Computed values

formula; space group; case; method; result
tetragonal Sr3Mo2Se7; I4/mmm, tetragonal; -; PET-OMat-S (machine-learned potential); frequency of the lowest Γ-point optical mode (negative values denote imaginary frequencies) -47.33 1/cm
monoclinic RbVP2O8; C2/m, monoclinic; -; DFT-PBEsol; frequency of the lowest Γ-point optical mode (negative values denote imaginary frequencies) -43.26 1/cm
Pt3Ni4; R3; -; DFT-HSE06; frequency of the lowest Γ-point optical mode (negative values denote imaginary frequencies) -266.9 1/cm
cubic TiPdNi4; F-43m, cubic; -; DFT-PBEsol; frequency of the lowest Γ-point optical mode (negative values denote imaginary frequencies) 111.0 1/cm
tetragonal Hf3ZrO8; I-42m, tetragonal; +1% (001) biaxial strain; DFT-PBEsol; "frequency of the lowest Γ-point optical mode (negative values denote imaginary frequencies) 58.03 1/cm; mean high-frequency relative permittivity 5.293; isotropically averaged refractive index n(λ → ∞) 2.301; optical birefringence (extraordinary minus ordinary) -0.139"
TiRuNi2Ge2; P4mm; -; DFT-HSE06; frequency of the lowest Γ-point optical mode (negative values denote imaginary frequencies) 40.74 1/cm
MnCuGa2; P4/mmm; -; DFT-PBEsol; frequency of the lowest Γ-point optical mode (negative values denote imaginary frequencies) 99.86 1/cm
cubic CdIn7; Fm-3m, cubic; -; SevenNet-l3i5 (machine-learned potential); frequency of the lowest Γ-point optical mode (negative values denote imaginary frequencies) -30.66 1/cm
rhombohedral ZnTiH6; R-3m, rhombohedral; -; PET-MAD-S 1.6 (machine-learned potential); frequency of the lowest Γ-point optical mode (negative values denote imaginary frequencies) -649.5 1/cm
orthorhombic W2Co3Ag3; Amm2, orthorhombic; -; EAM (force field); frequency of the lowest Γ-point optical mode (negative values denote imaginary frequencies) -116.8 1/cm
orthorhombic TiV5; Cmmm, orthorhombic; -; DFT-r2SCAN; frequency of the lowest Γ-point optical mode (negative values denote imaginary frequencies) 95.46 1/cm
MgTlO6Cl; P312; -; SevenNet-0 (machine-learned potential); frequency of the lowest Γ-point optical mode (negative values denote imaginary frequencies) -99.53 1/cm
orthorhombic TaVW6; Cmmm, orthorhombic; -; DFT-HSE06; frequency of the lowest Γ-point optical mode (negative values denote imaginary frequencies) 143.8 1/cm
Co2PdFe2; C2/m; -; PET-OMat-S (machine-learned potential); frequency of the lowest Γ-point optical mode (negative values denote imaginary frequencies) 142.4 1/cm
MgNbCu2; Fm-3m; -; HISS; frequency of the lowest Γ-point optical mode (negative values denote imaginary frequencies) 137.9 1/cm
trigonal Pb5MgSeTe5; P3m1, trigonal; -; GFN1-xTB (tight binding); frequency of the lowest Γ-point optical mode (negative values denote imaginary frequencies) 34.96 1/cm